DFT results

B3LYP-D4/C-PCM gives the second transition state in the aqueous cleavage of the B-O bond of B(OH)2-OSi(OH)3 (a cluster model of borosilicate glass) by H3PO4 (1 further explicit water, etchant at 1 mol/L, associative path; at this point: B-O breaks and H transfer) a boron–oxygen separation along the bond to the leaving group of 1.610 Å and a magnitude of the imaginary frequency ν‡ of 532 1/cm.